Calculated properties

alpha-Al2O3 in R-3c, Re on Al's site, charge -1, spin 1/2, about C1 symmetry, nucleus: Al with 6 O at 1.81 to 2.00 Å, 3.28 Å from the atom with the most spin | PBEsol on HSE06 geometries | ²⁷Al nuclear quadrupole coupling constant (NQCC): -3.85 MHz | N↑ − N↓ in the atom's Voronoi cell: 0.004 electrons
N2H4 adsorbed on Rh(111) precovered with 11.9 F per nm², 1.01 nm² cell | optB88-vdW//rev-vdW-DF2 (remark: the same calculation in rev-vdW-DF2 missed its lab check on clean surfaces) | energy of adsorption (negative = exothermic): -3.26 eV | adsorption energy difference from the bare surface (positive if weaker): -1.73 eV